DFT results

InN(0001)-(2×2)-In_ad, clean surface, neutral O atom on N's site, lateral cell area of 1.30 nm² by r2SCAN+rVV10 (remark: the polar slab has an unscreened field) → mean O–host bond length with O one atomic layer below the topmost layer 2.29 Å, mean length of the O atom's bonds to the host (in the fourth atomic layer) 2.22 Å, average O–host bond length for O in the sixth atomic layer 2.22 Å
H-terminated 4H-SiC(0001), neutral O atom on C's site, lateral cell size 0.98 nm² by r2SCAN+rVV10 (remark: includes a rearrangement of the surface) → mean length of the O atom's bonds to the host (in the second atomic layer) 1.80 Å, mean length of the O atom's bonds to the host (in the fourth atomic layer) 1.82 Å, mean length of the O atom's bonds to the host (in the sixth atomic layer) 1.82 Å